At the PBEsol level, a Pd_Pt center (site 1 of 2) in D0c Pt₃Al (on 1 of 24 sublattice sites) shows an energy of substitution of 0.1 eV.
According to r2SCAN+SOC, N substituting for B in AlB2-type VB2 [P6/mmm] (1 in 16) (remark: doubtful: it includes the strain energy of another functional's geometry) has an energy of substitution of 3.6 eV.
According to r2SCAN+SOC, In substituting for Ta (7-fold site) in Ta3B4 [Immm] (1 in 15) (remark: doubtful: it includes the strain energy of another functional's geometry) has an energy of substitution of 4.5 eV.
According to PET-OMat-S (machine-learned potential), a Bi_Zr center in ZrTiO₄ (zirconium titanate) [No. 13] (on 1 of 4 sublattice sites) has an energy of substitution of 7.6 eV.
At the r2SCAN level, a Pd_Al center (site 3 of 3) in WAl₅ [No. 182] (on 1 of 30 sublattice sites) shows an energy of substitution of -0.7 eV.
According to PET-OMAD-S (machine-learned potential), a Ru_Pt center in PtTe₂ (platinum ditelluride) [No. 164] (on 1 of 9 sublattice sites) has an energy of substitution of 0.7 eV.
At the LAK level, a Hf_Zr center (4-fold site) in Zr₃TiO₈ [No. 42] (on 1 of 6 sublattice sites) (remark: doubtful: it includes the strain energy of another functional's geometry) shows an energy of substitution of -0.3 eV.
According to PBEsol, a Ga_Zn center (next to 6 Pd and 8 Zn) in Pd₂Zn₃ [No. 166] (on 1 of 21 sublattice sites) has an energy of substitution of -0.3 eV.
At the r2SCAN level, a N_O center (4-fold site) in La₂ScPdO₆ [No. 12] (on 1 of 18 sublattice sites) shows an energy of substitution of 3.8 eV.
According to MACE-MPA-0 (machine-learned potential), a Ti_Mn center in YMn₆Sn₆ (Y166) [No. 191] (on 1 of 18 sublattice sites) has an energy of substitution of -0.6 eV.
At the optB88-vdW level, Pd substituting for Cu (site 2 of 5) in SrZrCu10 [Pmmm] (1 in 20) (remark: doubtful: it includes the strain energy of another functional's geometry) shows an energy of substitution of -0.9 eV.
At the HSE06 level, Br substituting for Cl (6-fold site) in CsLiCl2 [P4/nmm] (1 in 16) (remark: doubtful: it includes the strain energy of another functional's geometry) shows an energy of substitution of 0.3 eV.
At the r2SCAN+SOC level, a Se_P center in Ba₂ScP₂ [No. 15] (on 1 of 12 sublattice sites) (remark: doubtful: it includes the strain energy of another functional's geometry) shows an energy of substitution of -0.5 eV.
At the MACE-MPA-0 (machine-learned potential) level, Hg substituting for Ga (site 4 of 6) in Ga3AlN3As [Pm] (1 in 12) shows an energy of substitution of 2.2 eV.
According to r2SCAN+SOC, a Zn_Pt center in Ru₂PtCuAl₂ [No. 123] (on 1 of 4 sublattice sites) has an energy of substitution of 1.5 eV.
According to SevenNet-l3i5+D3(BJ) (machine-learned potential), a F_O center in CsZn₂BO₃Cl₂ [No. 155] (on 1 of 12 sublattice sites) has an energy of substitution of 0.3 eV.